Calculated properties

Zn7Mo6O24 [P-1], neutral Zn vacancy, Zn-rich by r2SCAN+U => formation enthalpy 0.11 eV